Simulation summary

HSE predicts that a (11̄2)-oriented BaSrLaBiO₆ surface (space group P1̄, triclinic) (2 O termination above O, from the bulk band edges) has an electron affinity (EA) of 3.0 eV.
HSE predicts that a (110)-oriented ordered Hg₀.₂₅Zn₀.₇₅Se surface (space group Pmn2₁, orthorhombic) (HgSe termination above ZnSe, from the bulk band edges) has an electron affinity (EA) of 4.3 eV.
r²SCAN+rVV10 gives a (102)-oriented MgCdZn₂Se₄ surface (space group I4̄2m, tetragonal) (MgCdZn₂Se₄ termination above MgCdZn₂Se₄, from the bulk band edges) an electron affinity (EA) of 4.2 eV.
HSE predicts that a (041)-oriented BaSiN₂ surface (space group Cmce, orthorhombic) (Ba termination above N and SiN, from the bulk band edges) has an electron affinity (EA) of -1.3 eV.
HSE predicts that a (310)-oriented ordered Sr₀.₈Ca₀.₂O surface (space group I4/m, tetragonal) (Sr₄CaO₅ termination above Sr₄CaO₅, from the bulk band edges) has an electron affinity (EA) of -0.2 eV.
r²SCAN+rVV10 gives a (010)-oriented C₃₀H₂₈CuN₈O₆S₂ surface (space group P1̄, triclinic) (H (out of H₂N) termination above C, HN (out of H₂N), C, C, H, C, C, HO₂, C, H, N, C, N, C₂H₃O, C, C₂H₂, C, H, H, 2 H and 2 C, from the bulk band edges) an electron affinity (EA) of 5.0 eV.
r²SCAN predicts that the (110) surface of Ba2CuGe2O7 (space group P-421m) (ending in GeO over 2 O, from the bulk band edges) has an electron affinity (EA) of 4.7 eV.
r²SCAN gives a (010)-oriented NaAl₅Ti₂O₁₂ surface (space group Pbam, orthorhombic) (half a plane of NaAl termination above O, from the bulk band edges) an electron affinity (EA) of 2.9 eV.
HSE gives a (110)-oriented alpha-CaAlF₅ surface (F termination above F and Ca, from the bulk band edges) an electron affinity (EA) of 0.8 eV.
r²SCAN predicts that a (0001)-oriented SrZn₂N₂ surface (space group P3̄m1, trigonal) (Zn termination above N, from the bulk band edges) has an electron affinity (EA) of 3.2 eV.
r²SCAN gives a (001)-oriented CaHfS₃ surface (space group Pnma, orthorhombic) (2 S termination above S, from the bulk band edges) an electron affinity (EA) of 4.3 eV.
r²SCAN predicts that the (100) surface of tetragonal zircon BiVO4 (space group I41/amd) (ending in O over BiVO2, from the bulk band edges) has an electron affinity (EA) of 4.8 eV.
r²SCAN gives a (0001)-oriented Y₆WO₁₂ surface (space group R3̄, rhombohedral) (3 O termination above 3 O and 3 Y, from the bulk band edges) an electron affinity (EA) of 2.9 eV.
HSE gives the (110) surface of Ag3FeF8 (space group P1) (ending in 2 F over F and F, from the bulk band edges) an electron affinity (EA) of 8.8 eV.
r²SCAN gives a (101̄)-oriented Ni₃Sn(PO₄)₄ surface (space group Pm, monoclinic) (half a plane of O termination above 2 O and O, from the bulk band edges) an electron affinity (EA) of 6.5 eV.
r²SCAN predicts that a (101)-oriented PrPS₄ surface (space group I4₁/acd, tetragonal) (3 S termination above 2 S, from the bulk band edges) (remark: 4f levels left out) has an electron affinity (EA) of 3.5 eV.
r²SCAN predicts that a (011̄)-oriented AgTiF₆ surface (space group P1̄, triclinic) (F termination above 2 F, from the bulk band edges) has an electron affinity (EA) of 7.9 eV.
HSE gives a (010)-oriented MnTiO₄ surface (space group P2₁/c, monoclinic) (2 O termination above MnTi, from the bulk band edges) an electron affinity (EA) of 6.2 eV.
HSE gives a (100)-oriented BaSn(AsO₄)₂ surface (space group C2/m, monoclinic) (O termination above O, from the bulk band edges) an electron affinity (EA) of 5.1 eV.
r²SCAN gives a (101)-oriented Sr₂Cu₂ZnO₂S₂ surface (space group I4/mmm, tetragonal) (half a plane of ZnO termination above S, from the bulk band edges) an electron affinity (EA) of 2.8 eV.
HSE predicts that a (112̄0)-oriented 2H-InAs surface (InAs termination above InAs, from the bulk band edges) has an electron affinity (EA) of 4.6 eV. In experiments on InAs (zincblende, F-43m), the electron affinity is 4.9 eV (298 K).
r²SCAN+U predicts that a (001)-oriented MgNiO₂ surface (space group I4₁/amd, tetragonal) (MgNiO₂ termination above MgNiO₂, from the bulk band edges) has an electron affinity (EA) of 1.3 eV.
r²SCAN predicts that a (101̄4)-oriented RhBO₃ surface (space group R3̄c, rhombohedral) (O termination above RhBO, from the bulk band edges) has an electron affinity (EA) of 5.0 eV.
HSE gives a (010)-oriented LiTa₃O₈ surface (space group C2/c, monoclinic) (2 O termination above 2 O and 2 Ta, from the bulk band edges) an electron affinity (EA) of 5.3 eV.
r²SCAN predicts that the (010) surface of topaz (Al₂SiO₄F₂) (F termination above AlO, from the bulk band edges) has an electron affinity (EA) of 3.1 eV.
r²SCAN predicts that a (101̄)-oriented Ba₂Cu(OH)₆ surface (space group P2₁/c, monoclinic) (H termination above O, from the bulk band edges) has an electron affinity (EA) of 2.3 eV.
HSE predicts that a (100)-oriented LaInF₆ surface (space group Fm3̄m, cubic) (F termination above LaInF₄, from the bulk band edges) has an electron affinity (EA) of 3.2 eV.
r²SCAN predicts that a (001)-oriented ordered GeTe₀.₅S₀.₅ surface (space group P2₁/m, monoclinic) (S termination above Ge, from the bulk band edges) has an electron affinity (EA) of 4.2 eV.
HSE gives the (001) surface of Mn2CrSbO6 (space group P21/c) (ending in half a plane of Mn2O2 over 2 O, from the bulk band edges) an electron affinity (EA) of 2.6 eV.
HSE gives a (111̄)-oriented AgInP₂O₇ surface (space group P2₁/c, monoclinic) (2 O (out of 5 O) termination above O (out of PO₂), P, Ag, Ag, O, PO (out of PO₂), 3 O (out of 5 O) and O, from the bulk band edges) an electron affinity (EA) of 4.7 eV.
r²SCAN gives the (11-20) surface of La3AgSnS7 (space group P63) (ending in La over S, from the bulk band edges) an electron affinity (EA) of 2.1 eV.
HSE gives a (101̄0)-oriented Er₃CuSnS₇ surface (space group P6₃, hexagonal) (S termination above S and Er, from the bulk band edges) (remark: 4f levels left out) an electron affinity (EA) of 3.7 eV.